DFT results

| formula | case | theory | remark | energy difference from the polar phase in an applied field of 2 V/nm [meV per 5-atom cell] |
|---|---|---|---|---|
| α-In2Se3-type monolayer of In2Se3 at the transition state of uniform reversal with its dipole opposite to the polar form's | the polar form is taken with its fourfold metal below and sixfold above, in an applied vertical field D/ε0, positive upward, atoms held fixed | DFT-LDA | not checked against measurements | 4.2 |
| α-In2Se3-type monolayer of Ga2Se3 at the transition state of uniform reversal with its dipole like the polar form's | the polar form is taken with its fourfold metal below and sixfold above, in an applied vertical field D/ε0, positive upward, atoms held fixed | DFT-LDA | not checked against measurements | 78.77 |